Calculated properties

compound & case & theory & remark & nearest surface Si distance from adsorbate W [Å] & nearest surface Si distance from adsorbate Cl [Å] & nearest surface Si distance from adsorbate O [Å] & largest W-Cl bond length inside the adsorbate [Å] & W–O bond distance in the adsorbate [Å] \\
\hline
WOCl$_{3}$ on Si-terminated tetragonal WSi$_{2}$(112) with 14.5 preadsorbed Si atoms/nm² & 1.24 nm² cell & rev-vdW-DF2 & the surface itself rearranges; the layer rearranges into a lower form than its reference; the search may have missed a lower arrangement of the layer & 2.48 & 2.31 & 1.69 & 2.56 & 1.90 \\